Simulation summary

Within r2SCAN+D3(BJ), an atomically thin sheet of ordered GaTe0.5Se0.5 in R3m (number of layers: 3) is found to have a cleavage energy of 0.28 J/m2.
An atomically thin sheet of HfSn3S8 in P-3m1 (number of layers: 2) was studied in MACE-MPA-0+D3(BJ) (machine-learned potential), where its cleavage energy equals 0.39 J/m2.
Within LDA, an atomically thin sheet of Bi2Te2S in R-3m (1L) is found to have a cleavage energy of 0.27 J/m2.
A sheet of SnBiSbTe4 in R3m (2 layers) was studied in LDA, where its cleavage energy equals 0.30 J/m2.